At the hybrid DFT (HSE06) level, Mn on Si's site in 4H-SiC (P63mc) (on the 2a site with 4 C neighbours at a mean 1.88 Å) shows a shortest Mn–C bond length, q = -2 of 2.07 Å and an off-center displacement of Mn (charge state -2) of 0.02 Å.